With MVS, we obtain for stannite-type Cu2HgSiTe4 a theoretical widest gap near the Fermi level of 0.955 eV and a theoretical gap between filled and empty levels of 0.955 eV. Calculations on F at the O position (site 7 of 7) in calcium manganese diphosphate (CaMnP2O7) in P-1, #2 (1 in 28) with HISS yield a theoretical widest gap near the Fermi level of 3.667 eV, a theoretical gap between filled and empty levels of 2.009 eV, a net spin moment of the cell of 19 μB and a largest spin moment on one atom of 4.506 μB.